DFT results

1. Zn-V co-doped wurtzite AlN with 16.7% Zn and 8.33% V on the cation sites, unstressed single-domain crystal, disorder represented by a single Al36Zn8V4N48 quasirandom cell: HSE06 (remark: not checked against measurements) piezoelectric constant e33 1.34 C/m², piezoelectric constant e31 -0.44 C/m², piezoelectric constant e15 -0.22 C/m², piezoelectric constant e31,f of a clamped film -0.88 C/m²
2. ZrO2:Be (Pca2₁, 3.12% cation-site substitution, 1.56% of O sites vacant for charge balance), (111) film with εxx = εyy = 0% in the film plane, one quasirandom Zr31BeO63 supercell, monodomain, index 1 for the long axis, index 3 for the polarization direction relative to fluorite: LDA (remark: not checked against measurements; functionals disagree widely) piezoelectric constant e33 -3.58 C/m²